{"compound": "InMg2AgSe4", "space_group": "I-42m", "method": "r²SCAN+rVV10 and r²SCAN", "elastic stiffness C11 [GPa]": 64.4, "elastic stiffness C12 [GPa]": 47.5, "elastic stiffness C13 [GPa]": 46.4, "elastic stiffness C33 [GPa]": 60.4, "elastic stiffness C44 [GPa]": 21.1, "elastic stiffness C66 [GPa]": 21.9}
{"compound": "CdC2H3PO3·H2O", "space_group": "Pmn2_1", "method": "r²SCAN+rVV10 and r²SCAN", "elastic stiffness C11 [GPa]": 62.2, "elastic stiffness C12 [GPa]": 3.0, "elastic stiffness C13 [GPa]": 14.4, "elastic stiffness C22 [GPa]": 24.4, "elastic stiffness C23 [GPa]": 6.5, "elastic stiffness C33 [GPa]": 73.6}
{"compound": "CaLaFeSnO6", "space_group": "Pc", "method": "r²SCAN+U and HSE06", "elastic stiffness C46 [GPa]": 3.8}
{"compound": "brownmillerite Sr2In2O5", "space_group": "Ima2", "method": "DFT-r2SCAN", "elastic stiffness C11 [GPa]": 161, "elastic stiffness C12 [GPa]": 91.7, "elastic stiffness C13 [GPa]": 76.3, "elastic stiffness C22 [GPa]": 185, "elastic stiffness C23 [GPa]": 72.0, "elastic stiffness C33 [GPa]": 174}
{"compound": "NaVO2F2", "space_group": "P21", "method": "DFT-r2SCAN", "elastic stiffness C46 [GPa]": 1.4}
{"compound": "NbOBr2", "space_group": "C2", "method": "r²SCAN+rVV10 and r²SCAN", "elastic stiffness C46 [GPa]": -3.1}
{"compound": "In2ZnTe4", "space_group": "P-42m", "method": "r²SCAN+rVV10 and r²SCAN", "elastic stiffness C11 [GPa]": 49.2, "elastic stiffness C12 [GPa]": 26.5, "elastic stiffness C13 [GPa]": 27.7, "elastic stiffness C33 [GPa]": 49.6, "elastic stiffness C44 [GPa]": 25.9, "elastic stiffness C66 [GPa]": 24.8}
{"compound": "In3BiS4", "space_group": "Cc", "method": "r²SCAN+rVV10 and r²SCAN", "elastic stiffness C46 [GPa]": -2.6}
{"compound": "Al2GaN3", "space_group": "Cc", "method": "DFT-r2SCAN", "elastic stiffness C11 [GPa]": 412, "elastic stiffness C12 [GPa]": 121, "elastic stiffness C13 [GPa]": 84.2, "elastic stiffness C22 [GPa]": 412, "elastic stiffness C23 [GPa]": 84.6, "elastic stiffness C33 [GPa]": 450}
{"compound": "SnZn2GeN4", "space_group": "I-4", "method": "DFT-r2SCAN", "elastic stiffness C16 [GPa]": -1.2}
{"compound": "FeBi3O7", "space_group": "P2_1", "method": "r²SCAN+U and PBEsol+U", "elastic stiffness C44 [GPa]": 65.7, "elastic stiffness C55 [GPa]": 56.8, "elastic stiffness C66 [GPa]": 53.2, "elastic stiffness C15 [GPa]": 9.0, "elastic stiffness C25 [GPa]": -3.9, "elastic stiffness C35 [GPa]": 5.3}
{"compound": "IrVGe", "space_group": "F-43m", "method": "DFT-r2SCAN", "elastic stiffness C11 [GPa]": 277, "elastic stiffness C12 [GPa]": 169, "elastic stiffness C44 [GPa]": 91.3}
{"compound": "ScLa3O6", "space_group": "Cmc2_1", "method": "DFT-r2SCAN", "elastic stiffness C44 [GPa]": 37.9, "elastic stiffness C55 [GPa]": 38.7, "elastic stiffness C66 [GPa]": 37.4}
{"compound": "Ca3P4", "space_group": "Fdd2", "method": "DFT-r2SCAN", "elastic stiffness C44 [GPa]": 38.2, "elastic stiffness C55 [GPa]": 31.2, "elastic stiffness C66 [GPa]": 36.5}
{"compound": "SnInAgTe4", "space_group": "I-4", "method": "r²SCAN+rVV10 and r²SCAN", "elastic stiffness C16 [GPa]": 0.2}
{"compound": "HfSnTe4", "space_group": "Cmc21", "method": "r²SCAN+rVV10 and r²SCAN", "elastic stiffness C11 [GPa]": 83.8, "elastic stiffness C12 [GPa]": 14.5, "elastic stiffness C13 [GPa]": 14.0, "elastic stiffness C22 [GPa]": 28.0, "elastic stiffness C23 [GPa]": 13.3, "elastic stiffness C33 [GPa]": 63.9}
{"compound": "VTiCrSe4", "space_group": "Cm", "method": "r²SCAN and PBEsol+U", "elastic stiffness C11 [GPa]": 119, "elastic stiffness C12 [GPa]": 33.8, "elastic stiffness C13 [GPa]": 30.1, "elastic stiffness C22 [GPa]": 125, "elastic stiffness C23 [GPa]": 37.1, "elastic stiffness C33 [GPa]": 141}
{"compound": "RuAsP", "space_group": "Pmn21", "method": "DFT-r2SCAN", "elastic stiffness C44 [GPa]": 160, "elastic stiffness C55 [GPa]": 89.7, "elastic stiffness C66 [GPa]": 167}
{"compound": "WZn2MgO6", "space_group": "R3", "method": "DFT-r2SCAN", "elastic stiffness C11 [GPa]": 282, "elastic stiffness C12 [GPa]": 121, "elastic stiffness C13 [GPa]": 91.7, "elastic stiffness C33 [GPa]": 250, "elastic stiffness C44 [GPa]": 69.9, "elastic stiffness C14 [GPa]": 6.9}
{"compound": "W2CoCl10", "space_group": "Cc", "method": "r²SCAN+U+rVV10 and HSE06", "elastic stiffness C46 [GPa]": 1.5}
{"compound": "Al2Cu2TeS3", "space_group": "C2", "method": "DFT-r2SCAN", "elastic stiffness C46 [GPa]": 0.3}
{"compound": "Ni2TiMgSb2", "space_group": "I-42d", "method": "DFT-r2SCAN", "elastic stiffness C11 [GPa]": 211, "elastic stiffness C12 [GPa]": 70.1, "elastic stiffness C13 [GPa]": 67.1, "elastic stiffness C33 [GPa]": 214, "elastic stiffness C44 [GPa]": 74.0, "elastic stiffness C66 [GPa]": 71.2}
{"compound": "ZnAg2GeS4", "space_group": "Pmn2_1", "method": "DFT-r2SCAN", "elastic stiffness C11 [GPa]": 92.6, "elastic stiffness C12 [GPa]": 46.8, "elastic stiffness C13 [GPa]": 36.5, "elastic stiffness C22 [GPa]": 96.1, "elastic stiffness C23 [GPa]": 55.3, "elastic stiffness C33 [GPa]": 117}
{"compound": "TbTlP2Se6", "space_group": "P2_1", "method": "r²SCAN+rVV10 and r²SCAN", "elastic stiffness C46 [GPa]": 1.7}